{"compound": "tetraboron carbide (B4C)", "space_group": "Cm", "system": "bromine-for-carbon substitution, site 2a, first coordination shell 4 × B, average site–B distance 1.56 Å", "method": "DFT-r2SCAN", "remark": "this charge state isn't settled", "minimum Br–B interatomic distance in charge state +3 [Å]": 1.94, "Br displacement from the ideal lattice site, charge state +3 [Å]": 0.42, "minimum Br–B interatomic distance in charge state +2 [Å]": 1.94, "Br displacement from the ideal lattice site, charge state +2 [Å]": 0.42, "minimum Br–B interatomic distance in charge state 0 [Å]": 1.94, "Br displacement from the ideal lattice site, charge state 0 [Å]": 0.40}